Computed values

TiSi2C3 (P3m1) by LDA (remark: doubtful: it includes the strain energy of another functional's geometry) => formation energy 0.38 eV/atom
SrCdCu₄O₆ (Pmm2) by GGA-PBEsol => formation energy -1.05 eV/atom
MoRu₄Cu (I422) by r²SCAN => formation energy 0.42 eV/atom
RbTlAg₂Te₂ (P3̄m1) by r²SCAN => formation energy -0.52 eV/atom
Hf3Mo2Se9Te (P3m1) by r²SCAN (remark: doubtful: it includes the strain energy of another functional's geometry) => formation energy -1.03 eV/atom
Cu3NbTe4 (I-42m) by PET-OMAD-S (machine-learned potential) => formation energy 0.00 eV/atom
NaBiHf₂O₆ (C2/m) by GGA-PBEsol => formation energy -2.54 eV/atom
TaFeP (Pnma) by LAK (remark: doubtful: it includes the strain energy of another functional's geometry) => formation energy -0.48 eV/atom
CoNi₂Cu₂Al₅ (P4mm) by GGA-PBEsol => formation energy -0.48 eV/atom
Au₅In (P4/mmm) by r²SCAN => formation energy -0.07 eV/atom
ordered MgHf₀.₅Zr₀.₅IrGa (P4̄m2) by GAM => formation energy -0.43 eV/atom
AuPbBi (Fddd) by HSE (remark: doubtful: it includes the strain energy of another functional's geometry) => formation energy -0.02 eV/atom
Ti2Zr2Se7Te (Pm) by r2SCAN+D3(BJ) => formation energy -1.36 eV/atom
ordered Hf₀.₇₅Ti₀.₂₅RhSi (Pm) by GGA-PBEsol => formation energy -1.09 eV/atom
RaPbCl6 (R-3) by r²SCAN => formation energy -1.59 eV/atom
YAu₄In (Cmmm) by rMS-RPBEl (remark: doubtful: it includes the strain energy of another functional's geometry) => formation energy -0.49 eV/atom